{"compound": "Ag2BaSiTe4", "space_group": "I222", "method": "r2SCAN", "formation energy [eV per atom]": -0.6}